the second intermediate in the aqueous oxidation of the Zn-S bond of Zn(OH)(H2O)2-SH (a cluster model of ZnS) by Br2, 3 further explicit waters, etchant at 1 mol/L, multistep oxidation; at this point: with the bond whole and no new group other than water on the metal after the oxidant has split; B3LYP-D4/C-PCM; Zn-S distance (bond to the leaving group): 2.285 Å
product complex of the gas-phase protolysis Cu(hfac)(cod) + HCl → Cu(cod)Cl + Hhfac, singlet; Hhfac: hexafluoroacetylacetone (enol), cod: 1,5-cyclooctadiene, hfac: hexafluoroacetylacetonate; r²SCAN-D4//ωB97X-D3(BJ) (remark: not checked against measurements); enthalpy at 298 K relative to the separated reactants: -23.9 kJ/mol
Ni (Fm3̄m, #225), freestanding 0.87-nm-diameter nanowire oriented along the [110] direction, 14 atoms/cell; r²SCAN on rescaled PBEsol geometries (remark: not checked against measurements); excess energy over the bulk crystal (0 K): 0.745 eV/atom; excess energy per nominal surface area (0 K): 2.48 J/m²
superlattice built from repeated rutile TiO₂/ZrO₂ (101) bilayers, P21/c symmetry, alternating blocks of 3 and 1 cation planes, mechanically free; HSE06 on r²SCAN+rVV10 geometries (remark: not checked against measurements; the rutile cell can't hold a distortion that may lower it); computed band gap: 3.60 eV
ordered Hf₀.₅Zr₀.₅O₂ (Pc, #7), Sr at the Hf position complexed with Sc at the Hf position, polar orthorhombic phase, Hf and Zr in alternate (001) planes, charge 0, spin 1/2, about C1 symmetry, nucleus: O with 1 O at 2.08 Å, 1 Hf at 2.10 Å, 1 Zr at 2.12 Å and 1 Sr at 2.32 Å, with the most spin; DD-PBE0 on HSE06 geometries (remark: a lower, rearranged state exists); isotropic ¹⁷O hyperfine coupling a: -52.8 MHz; axial ¹⁷O hyperfine coupling b (A∥ = a + 2b): -96.0 MHz; quadrupole coupling eQVzz/h of ¹⁷O: -9.80 MHz; net spin on the atom (in its Voronoi cell): 0.595 electrons
clean Nb(110), ordered monolayer of the thiol C8H18S (R-SH → RS* + ½ H2, R = octyl), surface density 5.21 molecules per nm², 2 in each cell; rev-vdW-DF2 (remark: this kind of calculation missed its lab check); monolayer thickness (from the uncoated surface's top atom to the molecules', not counting H): 11.1 Å
monoclinic HfO₂ (P2₁/c, #14), Sn at the Hf position complexed with Sn at the Hf position, charge -1, spin 1/2, about C1 symmetry, nucleus: Hf with 7 O at 2.06 to 2.24 Å, 4.0 Å from the atom with the most spin; PBEsol on HSE06 geometries (remark: this charge is never the stable one); net spin on the atom (in its Voronoi cell): 0.009 electrons
β-Si3N4(0001) with 6.0 NH2 and 6.0 NH per nm², reaction N-H* + SiHCl3 → N-SiHCl2* + HCl (first ligand exchange), 1.50 nm² cell; RPBE//r²SCAN+rVV10 (remark: not checked against measurements); adsorption energy before reaction (negative if bound): 0.40 eV
gaseous CoCp(NMe3), name: (cyclopentadienyl)(trimethylamine)cobalt; PBE0-D3(BJ)//ωB97X-D3(BJ) (remark: not checked against measurements); vertical ionization energy: 5.48 eV; adiabatic ionization energy: 5.45 eV
amorphous InGaZnO₄ with a surface OH density of 6.9 nm⁻², band of the Ga-O stretch of O bonded to Ga and Si (one mode per cell) at the reacting site before the step O-H* + O-SiH2(NHtBu)* → (O)2SiH2* + tBuNH2 (earlier: SiH2(NHtBu)2 binds at O-H and loses NHtBu as tBuNH2), 1.2 nm² per periodic cell; rev-vdW-DF2 (remark: not checked against measurements; one small patch, and a learned potential made the glass); infrared intensity (per cell, field normal to the surface): 1.5 km/mol
Ir_Zr defect 1.1 Å beneath the Si-terminated (021) surface of ZrSi₂, cell axes ordered c < a < b; rev-vdW-DF2 (remark: this method missed its lab check on pure metals); substitution energy (Ir taken from solid Ir, Zr returned to solid Zr): 1.23 eV; segregation energy (from the like site 4.6 Å deep, negative if this site is favored): -1.61 eV
amorphous phase of In-Ga-Zn-O with 1:1:2 cation stoichiometry, Ga atom (bonded to 4 O; 3.41 Å from the defect) at an O vacancy holding one H (charge +1; as H on metal; the missing O was bonded to 1 In and 2 Zn; nearest metals Zn at 1.9 Å, Zn at 1.9 Å, In at 2.8 Å, Ga at 3.2 Å and Ga at 3.4 Å); r²SCAN (remark: not checked against measurements; a learned potential made the glass; without the cell's charged background, about 0.2 eV higher per unit of positive charge; with the core hole its sign may differ); initial-state Ga 1s binding-energy shift (relative to its element's mean in the defect-free film): 0.03 eV; initial-state Ga 1s binding-energy shift (relative to the same atom without the defect): 0.04 eV
tantalum carbide (TaC) (Fm3̄m, #225); PBEsol on rescaled r²SCAN geometries (remark: not checked against measurements); bulk ballistic conductance per area at 300 K (along [10-1]): 1.08 ×10¹⁵ S/m²
uncoated rutile-phase GeO₂(110), ordered monolayer of the alcohol C10H5F17O (R-OH → RO* + H*, R = 1H,1H,2H,2H-perfluorodecyl, H* on a surface anion), surface density 2.8 molecules per nm², 1 in each cell; rev-vdW-DF2 (remark: this kind of calculation missed its lab check; sensitive to the slab's thickness; such tilts were far too large); tilt of the tails from the surface normal: 47 degrees
a-Ga₂O₃, O atom (bonded to 3 Ga; 3.18 Å from the defect) at interstitial H (charge -1; as H on metal; nearest metals Ga at 1.6 Å, Ga at 2.5 Å, Ga at 3.0 Å, Ga at 3.2 Å and Ga at 3.3 Å); LAK on r²SCAN geometries (remark: such values missed their lab check; a learned potential made the glass; usually not the lowest form at this charge; includes a lasting rearrangement of the glass; the sign means little, as η is near 1); quadrupole coupling C_Q of ¹⁷O: -4.73 MHz
isolated Na adatom on siloxane-terminated α-quartz SiO₂(0001); transition-state theory on rev-vdW-DF2 (remark: the same calculation in r2SCAN+rVV10 missed its lab check on barriers; the search for paths was incomplete; a saddle lies slightly off the traced path; the prefactor is assumed, and may be tenfold off); rate per path of hopping in the second easiest direction (25 °C): 2e+10 s⁻¹; rate per path of hopping in the second easiest direction (100 °C): 7.8e+10 s⁻¹; rate per path of hopping in the second easiest direction (250 °C): 4.1e+11 s⁻¹
protonolysis reaction Ta(CH₃)₃Cl₂(g) + HBr(g) → Ta(CH₃)₂BrCl₂(g) + CH₄(g); ωB97M-V//ωB97X-D3(BJ) (remark: this method missed its lab check on activation energies); activation enthalpy at 298 K (from separated reactants, singlet path): 28.9 kJ/mol
zircon-type HfSiO₄, Ti at the Hf position complexed with P at the Si position, charge 0, spin 1/2, about C2v symmetry, nucleus: Ti with 8 O at 2.08 to 2.63 Å, part of the defect and with the most spin; HSE (remark: transition-metal guests' couplings missed their lab check; much of the isotropic part may be the PAW potential's error; the orbital term is left out, and may be large); principal ⁴⁷Ti hyperfine value (smallest in size): 30.2 MHz; principal ⁴⁷Ti hyperfine value (middle in size): 30.4 MHz; principal ⁴⁷Ti hyperfine value (largest in size): 87.4 MHz; core-polarization part of the isotropic ⁴⁷Ti hyperfine coupling: 64.6 MHz
H-terminated Si(100)-(2×1) (one H per dimer atom), band of the C-H stretch of CH bonded to two C (2 modes per cell) at the reacting site after the step Si-H* + Ir(acac)3 → Si-Ir(acac)2* + Hacac, 1.2 nm² per periodic cell; GGA-PBEsol (remark: not checked against measurements; the product may have lower forms); infrared intensity (per cell, field normal to the surface): 2.0 km/mol
gaseous SiCpCl2, name: dichloro(cyclopentadienyl)silicon; binary-encounter-Bethe (BEB) theory on G0W0 levels//ωB97X-D3(BJ) (remark: not checked against measurements); electron-impact ionization rate coefficient (Maxwellian electrons, kT = 2 eV): 6.8e-16 m³/s; electron-impact ionization rate coefficient (Maxwellian electrons, kT = 3 eV): 5.1e-15 m³/s; electron-impact ionization rate coefficient (Maxwellian electrons, kT = 5 eV): 3.2e-14 m³/s; electron-impact ionization rate coefficient (Maxwellian electrons, kT = 10 eV): 1.6e-13 m³/s
boron substituting for carbon with added hydrogen close to the interface of SiO₂ with the (0001) and (000-1) faces of 4H-SiC, 1.3 Å from the SiO₂/4H-SiC(0001) Si-face interface (interface 1), on the 4H-SiC side; HSE (remark: one site in one model; includes a wider rearrangement of the stack; its depth differs with its charge; not checked against measurements); binding energy (positive if bound) relative to a free H atom (charge +1 before and after): 4.19 eV
MoF₆ on the clean wurtzite ZnO(101̄0) surface, coverage 0.75 per nm², reacted: split into MoOF5 (with O from the surface, on Zn) and F (on Zn), 1 Mo-F bond opened; RPBE-D3//r²SCAN+rVV10 (remark: not checked against measurements; other products may be lower); reactive adsorption energy from the gas (negative if exothermic): -2.68 eV
near-interface Ge dangling-bond defect backed by one Ge and two Si at SiO₂ on relaxed Si₀.₂₅Ge₀.₇₅(001), 0.9 Å into the Si0.25Ge0.75 from interface 1, total charge 0, reaction: Ge-H + HF → Ge-F + H2; HSE (remark: one path at one site in one model; an end point may not be fully relaxed; not checked against measurements); energy of the initial state relative to the neutral passivated site alone and HF in the gas: -0.10 eV; energy of the transition state relative to the neutral passivated site alone and HF in the gas: 1.76 eV; energy of the final state relative to the neutral passivated site alone and HF in the gas: 0.79 eV; reaction energy from separated reactants to separated products: -0.18 eV
reaction Ru(MeCp)2* → Ru(cyclo[C(CH2)CHCHCHCH])(MeCp)* + H* on Ru(0001) precovered with 7.5 CO per nm², slab cell with a surface area of 1.59 nm²; harmonic transition-state theory on rev-vdW-DF2 (remark: this method missed its lab check on clean surfaces' barriers; any barrier to entering the layer is left out; may be too fast, as any rise to the separated fragments isn't counted); log10 of the reaction probability per collision from the gas (300 °C, if the layer doesn't block it): 0.0